When substitutional F on the O site (F_O) in ferroelectric orthorhombic hafnium oxide (on the O site with 3 Hf neighbours at a mean 2.10 Å, net spin 0 μB at charge +1 and 1 μB at charge 0) is calculated with DD-r2SCAN (remark: one charge is never the lowest (negative U); from an extrapolated curve; such barriers missed their lab check, and real ones can be far lower), the classical barrier for electron capture at charge state +1 (configuration-coordinate diagram) is 0.01 eV and the Marcus electron-capture barrier, q = +1 is 0.03 eV.